zincblende zinc monoselenide (space group #216), gold atom occupying a zinc lattice site, total spin moment of 1 μB in the 0 charge state and 0 μB in the -1 charge state by HSE06 + one-dimensional multiphonon theory (remark: from an extrapolated curve; other routes probably dominate; such values missed their lab check badly, and real capture can be far faster) => direct multiphonon capture cross-section at 300 K (hole capture at charge -1) 7.5e-18 cm², direct multiphonon capture cross-section at 150 K (hole capture at charge -1) 9.3e-20 cm², direct multiphonon capture cross-section at 450 K (hole capture at charge -1) 9.5e-17 cm², direct multiphonon capture coefficient at 300 K (hole capture at charge -1) 9.1e-11 cm³/s, activation energy of the capture cross-section near 300 K (hole capture at charge -1) 0.17 eV
BN (boron nitride) (space group #216), iron atom occupying a boron lattice site, spin magnetic moments of 4 and 5 μB in charge states +1 and 0, respectively, metastable in charge state +1 by HSE06 + one-dimensional multiphonon theory (remark: a lower electronic state was found; from an extrapolated curve; such values missed their lab check badly, and real capture can be far faster) => direct multiphonon capture cross-section at 300 K (hole capture at charge 0) 1.4e-14 cm², direct multiphonon capture cross-section at 150 K (hole capture at charge 0) 1.9e-14 cm², direct multiphonon capture cross-section at 450 K (hole capture at charge 0) 1.1e-14 cm², direct multiphonon capture coefficient at 300 K (hole capture at charge 0) 1.6e-07 cm³/s, activation energy of the capture cross-section near 300 K (hole capture at charge 0) -0.01 eV